Computed values

With RPBE//r2SCAN+rVV10, we obtain for the reaction O-H* + Si2Cl6 → O-SiCl3* + SiHCl3 (first ligand exchange; SiCl3 = trichlorosilyl) on amorphous SiO2 with 4.1 OH per nm² (1.45 nm² cell) (remark: r2SCAN+rVV10 missed its lab check on barriers; a lower path may exist; one patch of a glass that a learned potential made) a ΔE‡ relative to the adsorbed reactants of 1.58 eV, a ΔETS (vs. separated reactants) of 2.06 eV, an Ea,rev (from adsorbed products) of 2.67 eV and a maximum rise in energy from any state to a later one on the full reaction and desorption profile of 2.06 eV.